| Crystal | Space group | Theory | Remark | Result |
|---|---|---|---|---|
| KLaZr2Se6 | P4/mmm, No. 123 | r²SCAN | - | calculated minimum direct energy gap 0.693 eV |
| TiAg | P4/nmm, No. 129 | PBEsol | - | in-plane ρλ product 11.16 10⁻¹⁶ Ω m²; ρλ product along [001] 18.77 10⁻¹⁶ Ω m² |
| SrHgPI | Pmm2, No. 25 | PW91 | doubtful | effective mass of electrons 0.51 m_0 |
| ScInN2 | P2/m | PBEsol | - | E_form -0.9 eV per atom |